As-exposed Si(001) with incorporated Bi at Δμ_As = −0.06 eV | r²SCAN | surface energy: 0.476 J/m² | clearing potential: -0.960 eV | distance to a phase boundary: 0.90 eV | segregation energy: -1.97 eV